Computed values

* AgInGeTe4 (I-4): r2SCAN shear modulus 12 GPa, Young's modulus (Y) 32 GPa
* In2HgO4 (Fd-3m): r2SCAN+rVV10 shear modulus 39 GPa, Young's modulus (Y) 108 GPa